- α-cristobalite SiO2(101) with 4.9 single silanols per nm², reaction O-H* + GeCl4 + MeNH2 → O-GeCl3* + MeNH2·HCl (first ligand exchange), 1.63 nm² cell: HSE06-D3(BJ)//r2SCAN+rVV10 (remark: r2SCAN+rVV10 missed its lab check on barriers) activation barrier (from the adsorbed state) 0.38 eV, transition-state energy (relative to the separated reactants) -1.04 eV, reverse barrier (from the adsorbed products) 0.91 eV, overall barrier (largest rise from any state to a later one, desorption included) 1.39 eV
- otherwise H-covered Ge(001)-2×1, reaction PH2* + H* → PH* + H2(g) (elimination from an adsorbed fragment; the group's H leaves with the other site's H) at the two atoms of one dimer (Ge-PH2 and Ge-H), 2.56 nm² cell: HSE06-D3(BJ)//r2SCAN+rVV10 (remark: not checked against measurements) activation barrier 2.13 eV, overall barrier (largest rise from any state to a later one, desorption included) 2.13 eV
- amorphous Si3N4 with NH2 and NH surface densities of 4.3 and 4.3 nm⁻², etch step (*N)3Si(NH2) + HF(g) + NH3(g) → (*N)2SiF(NH2) + *NH + NH3(g) (HF breaking the Si-N back bond, with NH3 as the proton's relay), Si site with initial Si-N bond lengths of 1.73, 1.73, 1.79 and 1.79 Å, cleavage of the 1.79 Å bond, 1.16 nm² surface cell: HSE06-D3(BJ)//r2SCAN+rVV10 (remark: r2SCAN+rVV10 missed its lab check on barriers; a higher saddle may lie on the way; a lower path may exist; its edge-sharing tetrahedra may be unusually reactive; one patch of a glass that a learned potential made; one site of one small amorphous model; other bonds change too; the saddle covers only a later part of the step; the surface is metastable, as it has a lower form) activation barrier (from the adsorbed state) 1.06 eV, transition-state energy (relative to the separated reactants) -0.38 eV, overall barrier (largest rise from any state to a later one, desorption included) 1.06 eV
- Si(111), with one H on each top Si atom, etch step (*Si)3SiCl + HF(g) → (*Si)2SiClF + *SiH (HF breaking the Si-Si back bond), 1.15 nm² cell: rev-vdW-DF2//r2SCAN+rVV10 (remark: r2SCAN+rVV10 missed its lab check on barriers; other bonds change too) activation barrier (from the adsorbed state) 1.89 eV, transition-state energy (relative to the separated reactants) 1.67 eV, reverse barrier 1.85 eV
- H-covered 3C-SiC(001)-2×1, reaction SiHCl(g) + H* → SiH2Cl* (insertion in a surface bond) at a surface Si atom, 1.52 nm² cell: ωB97M-V//r2SCAN+rVV10 (remark: not checked against measurements) activation barrier (from the adsorbed state) 0.27 eV, transition-state energy (relative to the separated reactants) -0.33 eV, reverse barrier 1.64 eV
- (2×1) phase of H-capped Si(001), reaction GeH3SiH3(g) + H* → GeH3* + SiH4(g) (exchange with a surface group; the molecule's Ge atom gives one of its own H atoms to the leaving group, and takes the surface's) at a surface Ge atom next to Si, calculated in a cell of 2.36 square nanometers: HSE06-D3(BJ)//r2SCAN+rVV10 with a ωB97M-V cluster correction (remark: not checked against measurements) activation barrier (from the adsorbed state) 1.62 eV, transition-state energy (relative to the separated reactants) 1.12 eV, reverse barrier (from the adsorbed products) 1.92 eV, overall barrier (largest rise from any state to a later one, desorption included) 1.62 eV
- amorphous Ta2O5 with 4.7 OH per nm², reaction O-H* + O-Zr(C5H5)(NMe2)2* → (O)2Zr(C5H5)(NMe2)* + HNMe2 (later ligand exchange; following O-H* + ZrCp(NMe2)3 → O-Zr(C5H5)(NMe2)2* + HNMe2; the grafted Zr is bonded to one O of the surface; one surface proton has also moved), 1.27 nm² cell: ωB97M-V//r2SCAN+rVV10 (remark: r2SCAN+rVV10 missed its lab check on barriers; a higher saddle may lie on the way; one patch of a glass that a learned potential made; the forward barrier counts from a state in which a bond has already changed; the saddle covers only a later part of the step; the saddle may be that of another motion; the starting surface has a lower form) activation barrier (from the start of the path) 0.13 eV, overall barrier (largest rise from any state to a later one, desorption included) 1.00 eV
- clean monoclinic HfO2 (-111) surface, reaction AlMe2(OiPr) → AlMe(OiPr)* + Me* (dissociative adsorption), calculated in a cell of 1.31 square nanometers: rev-vdW-DF2//r2SCAN+rVV10 (remark: r2SCAN+rVV10 missed its lab check on barriers; a lower path may exist) activation barrier (from the adsorbed state) 0.62 eV, transition-state energy (relative to the separated reactants) -2.43 eV, reverse barrier 0.24 eV
- 2×1-reconstructed Ge(001), otherwise Cl-terminated, reaction F* + H* → HF(g) (recombinative desorption) at the two atoms of one dimer (Ge-F and Sn-H), cell cross-section 2.56 nm² parallel to the surface: HSE06-D3(BJ)//r2SCAN+rVV10 with a ωB97M-V cluster correction (remark: r2SCAN+rVV10 missed its lab check on barriers) activation barrier 1.85 eV, reverse barrier (from the adsorbed products) 1.28 eV
- pristine AlN(11-20), reaction B(C2H5)3(g) → B(C2H5)2* + C2H5* (dissociative adsorption; B(C2H5)2 goes to the N atom and C2H5 to the Al atom) at two bonded surface atoms (bare Al and bare N), calculated in a cell of 1.07 square nanometers: RPBE//r2SCAN+rVV10 (remark: r2SCAN+rVV10 missed its lab check on barriers) activation barrier (from the adsorbed state) 0.22 eV, transition-state energy (relative to the separated reactants) -0.02 eV, reverse barrier 0.37 eV